First-principles data

Formula  Space group  System  Method  Formation energy [eV]
HgO  #15  neutral vacant O site, Hg-rich limit, 36-atom supercell  rVV10  0.48